Calculated properties

Within PET-MAD-S 1.6 (machine-learned potential), a Sc dopant on a Nb site (12-fold site) in tetragonal Nb$_{5}$As$_{4}$ (I4/m) (substituted fraction x = 1/15) is found to have an energy of substitution of 0.2 eV.

Ni substituting for Ge in A15 Mo3Ge (Pm-3n) (1 in 8) was studied in SevenNet-l3i5 (machine-learned potential), where its energy of substitution equals 0.9 eV.

Within r2SCAN+SOC, a Pb dopant on an In site (next to 4 Ga and 8 In) in tetragonal In$_{6}$GaBi (P4/mmm) (substituted fraction x = 1/24) (remark: doubtful) is found to have an energy of substitution of 0.2 eV.

Within r2SCAN+SOC, In substituting for Mg in MgLa2Cu4Si3 (P-4m2) (1 in 4) (remark: doubtful: it includes the strain energy of another functional's geometry) is found to have an energy of substitution of -0.4 eV.

An In dopant on a Ge site (site 8 of 11) in monoclinic ordered Ge$_{0.6875}$Si$_{0.3125}$ (Cm) (substituted fraction x = 1/33) was studied in PET-MAD-S 1.6 (machine-learned potential), where its energy of substitution equals 0.6 eV.

Sn substituting for Si (site 2 of 2) in MgBeSi2P4 (I-4) (1 in 10) was studied in HSE06 (remark: doubtful: it includes the strain energy of another functional's geometry), where its energy of substitution equals 0.4 eV.

Within r2SCAN, a F dopant on an O site (site 2 of 3) in kagome-staircase nickel orthovanadate (substituted fraction x = 1/16) (remark: doubtful) is found to have an energy of substitution of -0.2 eV.

A Sc dopant on a Ti site (site 2 of 2) in monoclinic Ca$_{3}$LaTi$_{4}$O$_{12}$ (Pm) (substituted fraction x = 1/8) was studied in HSE06 (remark: doubtful: it includes the strain energy of another functional's geometry), where its energy of substitution equals -1.4 eV.

Ni substituting for Rh in Ca2Rh3P (R-3m) (1 in 12) was studied in HSE06, where its energy of substitution equals 0.7 eV.

A Li dopant on a Cu site (site 1 of 3) in rhombohedral Mg$_{2}$HfCu$_{9}$ (R-3m) (substituted fraction x = 1/36) was studied in SevenNet-l3i5 (machine-learned potential), where its energy of substitution equals 0.1 eV.

Within r2SCAN, a Br dopant on an O site (6-fold site) in orthorhombic CsNaTiO$_{3}$ (Cmcm) (substituted fraction x = 1/24) is found to have an energy of substitution of 3.7 eV.

An O dopant on a C site in monoclinic TiTa$_{2}$C$_{2}$ (C2/c) (substituted fraction x = 1/12) was studied in HSE06, where its energy of substitution equals -2.0 eV.

Within vdW-DF, an As dopant on a Se site in trigonal NaAg$_{2}$TlSe$_{2}$ (P-3m1) (substituted fraction x = 1/18) (remark: doubtful: it includes the strain energy of another functional's geometry) is found to have an energy of substitution of 1.6 eV.

A Mg dopant on a Ti site in corundum-type titanium(III) oxide (R-3c) (substituted fraction x = 1/16) was studied in r2SCAN+rVV10, where its energy of substitution equals -0.1 eV.

A N dopant on a C site (site 2 of 3) in trigonal GeSi$_{5}$C$_{5}$Sn (P3) (substituted fraction x = 1/30) was studied in r2SCAN, where its energy of substitution equals 0.6 eV.

Na substituting for Ca in BaCaZnIn (F-43m) (1 in 8) was studied in rev-vdW-DF2 (remark: doubtful: it includes the strain energy of another functional's geometry), where its energy of substitution equals 0.8 eV.